Calculated properties

| compound | space group | functional | remark | result |
|---|---|---|---|---|
| SnGeZrF8 | Cm, #8 | DFT (LDA) | doubtful: it includes the strain energy of another functional's geometry | alloy formation enthalpy from the C2/m parent compounds Ge2ZrF8 and Sn2ZrF8 -0.663 meV per atom |
| Mg2AuAg | Fm-3m, #225 | DFT (LDA) | - | electronic DOS in a window of about ±0.2 eV centered on the Fermi energy 0.274 states/eV per atom; average band velocity magnitude at E_F 12.58 10⁵ m/s |